First-principles data

MgZn3Al2 (space group C2/c) by DFT (r2SCAN) => interband imaginary permittivity ε″ at 3 eV 8.0, interband imaginary permittivity ε″ at 5 eV 1.3
Sc5Ni2Te (space group I4/mcm) by DFT (r2SCAN) => modulus of elasticity in shear 32.7 GPa, E-modulus 86.2 GPa, transverse contraction ratio 0.32, crystallographic density D_x 4.90 g/cm³, K 79.8 GPa, universal anisotropic index 1.1